formula & symmetry & method & remark & energy relative to the composition-weighted average of ScCo$_{2}$In and ScCo$_{2}$Cd in their P4/mmm forms [meV per atom] \\
\hline
Cd$_{2}$Co$_{6}$InSc$_{3}$ & C2/m & PET-OMat-S (machine-learned potential) & doubtful: the cell and its end members may not have kept one structure & 1.931 \\